Q: What does r²SCAN give for Li2HgSiO4 in I-42m, tetragonal?
A: The conduction-band density-of-states effective mass is 0.37 mₑ, the conduction-band effective DOS at 300 K is 5.6e+18 cm^-3, the energy distance from the lowest conduction band to the next is 4.56 eV, the effective mass (holes) is 1.6 mₑ, the m*_DOS,h is 4.7 mₑ and the Nv at 300 K is 2.6e+20 cm^-3.